{"compound": "wurtzite ZnO", "space_group": "P63mc", "system": "interstitial Pd", "method": "r2SCAN meta-GGA", "closest palladium–oxygen distance, charge state +3 [Å]": 2.02, "closest palladium–oxygen distance, charge state +1 [Å]": 1.99, "closest palladium–oxygen distance, charge state 0 [Å]": 2.02}
{"compound": "hexagonal La2O3", "space_group": "P-3m1", "system": "Pd on La's site", "method": "DD-RSH-CAM", "closest palladium–oxygen distance, charge state -2 [Å]": 2.09, "displacement of Pd from the lattice site in charge state -2 [Å]": 1.06, "closest palladium–oxygen distance, charge state -3 [Å]": 2.06, "displacement of Pd from the lattice site in charge state -3 [Å]": 1.21}
{"compound": "ferroelectric orthorhombic HfO2", "system": "Pd_Hf defect", "method": "HSE06 hybrid DFT", "closest palladium–oxygen distance, charge state +2 [Å]": 1.92, "displacement of Pd from the lattice site in charge state +2 [Å]": 0.50, "closest palladium–oxygen distance, charge state +1 [Å]": 1.94, "displacement of Pd from the lattice site in charge state +1 [Å]": 0.37, "closest palladium–oxygen distance, charge state 0 [Å]": 1.96, "displacement of Pd from the lattice site in charge state 0 [Å]": 0.33}
{"compound": "alpha-quartz O2Si", "system": "Pd_Si defect", "method": "HSE06 hybrid DFT", "closest palladium–oxygen distance, charge state -2 [Å]": 2.03, "displacement of Pd from the lattice site in charge state -2 [Å]": 0.60, "closest palladium–oxygen distance, charge state -3 [Å]": 2.06, "displacement of Pd from the lattice site in charge state -3 [Å]": 0.57, "closest palladium–oxygen distance, charge state -4 [Å]": 2.05, "displacement of Pd from the lattice site in charge state -4 [Å]": 0.92}
{"compound": "alpha-Al2O3", "space_group": "R-3c", "system": "Pd on Al's site", "method": "HSE06 hybrid DFT", "closest palladium–oxygen distance, charge state -2 [Å]": 2.06, "displacement of Pd from the lattice site in charge state -2 [Å]": 0.28, "closest palladium–oxygen distance, charge state -3 [Å]": 2.07, "displacement of Pd from the lattice site in charge state -3 [Å]": 0.93}